V₂AlBe₃O₈ (space group P2₁/m, No. 11) / r²SCAN+U (remark: the magnetic order is undecided) / highest magnetic moment on any atom 1.50 μB / volume magnetization μ0M 0.10 T / ferromagnetic stabilization energy relative to the lowest competing magnetic order -5.3 meV per magnetic atom
Fe₂SeS₂ (space group Cc, No. 9) / r²SCAN+rVV10 / highest magnetic moment on any atom 3.37 μB / volume magnetization μ0M 0.00 T / ferromagnetic stabilization energy relative to the lowest competing magnetic order -500 meV per magnetic atom
W₂NiO₆ (space group P2₁/c, No. 14) / r2SCAN / highest magnetic moment on any atom 1.58 μB / volume magnetization μ0M 0.00 T / ferromagnetic stabilization energy relative to the lowest competing magnetic order -25 meV per magnetic atom
ScNi₂ErO₅ (space group P1̄, No. 2) / r²SCAN+U (remark: 4f moments left out) / highest magnetic moment on any atom 1.68 μB / ferromagnetic stabilization energy relative to the lowest competing magnetic order -46 meV per magnetic atom
BeFe₉Mn₆Ti₆Zr₂ (space group R3̄m, No. 166) / r2SCAN / highest magnetic moment on any atom 2.76 μB / volume magnetization μ0M 0.89 T / absolute DOS spin polarization at EF 10 %
CuFeIn2O5 (space group P-6m2) / r²SCAN+U / highest magnetic moment on any atom 3.83 μB / volume magnetization μ0M 0.00 T / ferromagnetic stabilization energy relative to the lowest competing magnetic order -194 meV per magnetic atom
Co₃Nb₅ (space group Cmmm, No. 65) / r2SCAN / highest magnetic moment on any atom 1.64 μB / volume magnetization μ0M 0.43 T / absolute DOS spin polarization at EF 46 % / ferromagnetic stabilization energy relative to the lowest competing magnetic order 21.5 meV per magnetic atom
Cu₄O (space group C2/c, No. 15) / r2SCAN / highest magnetic moment on any atom 0.57 μB / volume magnetization μ0M 0.00 T / absolute DOS spin polarization at EF 0.00 % / ferromagnetic stabilization energy relative to the lowest competing magnetic order -45 meV per magnetic atom